Task: estimate the MACE-MPA-0 (machine-learned potential) result for SnPbGe2 (Pmm2).
Answer: volume 31 Å³/atom

Task: estimate the GGA-PBEsol result for Ga2InN3 (P-3m1) (on the lattice of Sc2InN3) (remark: doubtful).
Answer: density of states within about 0.2 eV of the Fermi level 0.061 states/eV per atom